Computed values

Hg3SbI2Cl (space group Pm) | HSE06 | assured valence-band Fermi surface complexity factor N_v*K* from HSE06: 2.8 | assured valence-band density of states effective mass at the HSE06 level: 0.59 mₑ | HSE06 Fermi surface complexity factor for electrons: 1.5 | HSE06 conduction-band effective mass in the light-mass direction: 0.08 mₑ | largest principal electron effective mass (HSE06): 0.59 mₑ | minimum vertical separation between the two lowest conduction bands near the CBM (HSE06): 0.54 eV